DFT results

Within r2SCAN+D4, the (0001) surface of SbTe2 (space group P-3m1) is found to have an E$_{surf}$ of 0.16 J m-2.
Within r2SCAN, a (001) slab of CoSb$_2$ (cobalt antimonide) (space group P2$_1$2$_1$2, orthorhombic) (ISPIN = 1) is found to have an E$_{surf}$ of 1.16 J m-2.
Within r2SCAN+U+rVV10, a (10$\bar{1}$) slab of Li$_4$Cr$_5$F$_{30}$ (lithium chromium fluoride) (space group P$\bar{1}$, triclinic) is found to have an E$_{surf}$ of 0.28 J m-2.
Within r2SCAN, the (010) surface of Zr2Se (space group Pnnm) is found to have an E$_{surf}$ of 1.39 J m-2.
Within r2SCAN+rVV10, the (101) surface of (CO2)2(SO3) (space group C2) is found to have an E$_{surf}$ of 0.11 J m-2.
A (010) slab of Ga$_4$SnSe$_7$ (gallium tin selenide) (space group Pc, monoclinic) was studied in r2SCAN+rVV10, where its E$_{surf}$ equals 0.35 J m-2.
the CsTi$_6$C$_4$O$_4$ (001) surface (space group P2$_1$/m, monoclinic) was studied in r2SCAN, where its E$_{surf}$ equals 0.33 J m-2.
A (103) slab of CaCo$_2$Si$_2$ (calcium cobalt silicide) (space group I4/mmm, tetragonal) (ISPIN = 1) was studied in r2SCAN, where its E$_{surf}$ equals 1.60 J m-2.